Computed values

Calculations on a lead substitutional on silicon (Pb_Si) (next to 4 Mn and 1 Si) in FeMnSi4 (space group P4/mmm) (substitution level 1/36) with rev-vdW-DF2 (remark: doubtful) yield a total spin magnetic moment of the cell of 6.016 μB.